First-principles data

compound  case  functional  remark  result
Co2(CO)6(tBu-C≡C-H) on bare Al(111)  non-dissociative adsorption, θ = 0.91 nm⁻²  r2SCAN+rVV10  this method missed its lab check; at best metastable, as a reacted form is lower in r2SCAN+rVV10  Ead (negative values indicate attraction to the surface) -0.76 eV
NiCl2/NiAl(110) adsorption system (Al/Ni-terminated, 3.2 CH3CH(CH2)CH3/nm² preadsorbed)  slab area 0.94 × 10⁻¹⁴ cm² per cell  rev-vdW-DF2  this method missed its lab check on clean surfaces; it may split as it lands  adsorption energy, with more negative values meaning stronger binding -3.11 eV; change in adsorbate binding energy from the clean surface (positive = weakened, negative = strengthened) -0.02 eV
Si2Cl6 adsorbed on Si-terminated Mo3Si(110) precovered with 3.0 PF3 per nm²  1.35 nm² cell  optB88-vdW//rev-vdW-DF2  the same calculation in rev-vdW-DF2 missed its lab check on clean surfaces  adsorption energy, with more negative values meaning stronger binding -0.87 eV
InMe3 adsorbed on fluorinated wurtzite ZnO(0001), with 5.6 bridging F per nm²  non-dissociative adsorption, θ = 0.92 nm⁻²  ωB97M-V//r2SCAN+rVV10  not checked against measurements; the slab has an unscreened polarization field; at best metastable, as a reacted form is lower in r2SCAN+rVV10; a bond of the surface opens  Ead (negative values indicate attraction to the surface) -1.34 eV